Calculated properties

DFT-HSE06 gives W_Ga with added F near the a-HfO2/a-InGaZnO4 interface (z = 1.4 Å into amorphous InGaZnO4, with z = 0 at interface 1) (remark: one site in one model; includes a wider rearrangement of the stack; not checked against measurements) a binding energy relative to interstitial F 5.0 Å into amorphous InGaZnO4, bound positive, Fermi level at the amorphous InGaZnO4 valence band edge of -0.17 eV, a binding energy (positive if bound) relative to interstitial F 5.0 Å into the amorphous InGaZnO4, Fermi level at mid-gap of amorphous InGaZnO4 of -0.17 eV and an Eb (positive if bound) vs. interstitial F 5.0 Å into amorphous InGaZnO4, EF at the conduction band minimum of amorphous InGaZnO4 of -0.17 eV.